| Compound | Symmetry | Functional | Result |
|---|---|---|---|
| Fe2CaSi4O12 | C2 | r2SCAN+U and HSE06 | elastic stiffness C44 65.5 GPa; elastic stiffness C55 56.8 GPa; elastic stiffness C66 73.8 GPa; elastic stiffness C15 15.5 GPa; elastic stiffness C25 10.4 GPa; elastic stiffness C35 8.4 GPa |
| thiogallate-type Al2CdS4 | - | DFT (r2SCAN) | elastic stiffness C16 2.2 GPa |
| V4MgO10 | Amm2 | r2SCAN+U and HSE06 | elastic stiffness C11 166 GPa; elastic stiffness C12 104 GPa; elastic stiffness C13 31.0 GPa; elastic stiffness C22 194 GPa; elastic stiffness C23 41.2 GPa; elastic stiffness C33 88.5 GPa |
| Ca(SCN)2·4H2O | P3_221 | r2SCAN+rVV10 and r2SCAN | elastic stiffness C11 36.4 GPa; elastic stiffness C12 23.3 GPa; elastic stiffness C13 16.5 GPa; elastic stiffness C33 35.7 GPa; elastic stiffness C44 14.2 GPa; elastic stiffness C14 -0.7 GPa |
| AlGaP2 | P-4m2 | DFT (r2SCAN) | elastic stiffness C11 172 GPa; elastic stiffness C12 32.0 GPa; elastic stiffness C13 64.0 GPa; elastic stiffness C33 140 GPa; elastic stiffness C44 69.1 GPa; elastic stiffness C66 37.7 GPa |
| In2Li2SiS6 | Cc | DFT (r2SCAN) | elastic stiffness C11 60.6 GPa; elastic stiffness C12 22.2 GPa; elastic stiffness C13 16.9 GPa; elastic stiffness C22 42.9 GPa; elastic stiffness C23 15.1 GPa; elastic stiffness C33 65.3 GPa |
| HfBaSi3O9 | P-6c2 | DFT (r2SCAN) | elastic stiffness C11 177 GPa; elastic stiffness C12 69.1 GPa; elastic stiffness C13 81.5 GPa; elastic stiffness C33 196 GPa; elastic stiffness C44 54.6 GPa |
| CaGe4O9 | C2 | DFT (r2SCAN) | elastic stiffness C46 -15.9 GPa |
| wurtz-stannite CdLi2SiS4 | - | DFT (r2SCAN) | elastic stiffness C44 16.0 GPa; elastic stiffness C55 17.6 GPa; elastic stiffness C66 16.0 GPa |
| Ti2ZnLa2O8 | P-4m2 | DFT (r2SCAN) | elastic stiffness C11 271 GPa; elastic stiffness C12 97.0 GPa; elastic stiffness C13 126 GPa; elastic stiffness C33 159 GPa; elastic stiffness C44 57.4 GPa; elastic stiffness C66 82.5 GPa |
| AlCuSeS | Cc | DFT (r2SCAN) | elastic stiffness C44 48.2 GPa; elastic stiffness C55 48.2 GPa; elastic stiffness C66 22.6 GPa; elastic stiffness C15 -0.9 GPa; elastic stiffness C25 1.9 GPa; elastic stiffness C35 0.3 GPa |
| AlB12C2 | Cm | r2SCAN and HSE06 | elastic stiffness C46 31.3 GPa |
| Sr2P6O17 | P2_1 | DFT (r2SCAN) | elastic stiffness C11 86.7 GPa; elastic stiffness C12 8.8 GPa; elastic stiffness C13 16.9 GPa; elastic stiffness C22 65.7 GPa; elastic stiffness C23 6.1 GPa; elastic stiffness C33 64.6 GPa |
| YScAs2O8 | I-4m2 | DFT (r2SCAN) | elastic stiffness C11 255 GPa; elastic stiffness C12 49.2 GPa; elastic stiffness C13 103 GPa; elastic stiffness C33 344 GPa; elastic stiffness C44 73.5 GPa; elastic stiffness C66 26.3 GPa |
| CdMgTe2 | R3m | r2SCAN+rVV10 and r2SCAN | elastic stiffness C11 62.5 GPa; elastic stiffness C12 32.0 GPa; elastic stiffness C13 27.8 GPa; elastic stiffness C33 64.7 GPa; elastic stiffness C44 11.4 GPa; elastic stiffness C14 -5.2 GPa |
| In2CoGeO6 | R3 | r2SCAN+U and HSE06 | elastic stiffness C15 3.3 GPa |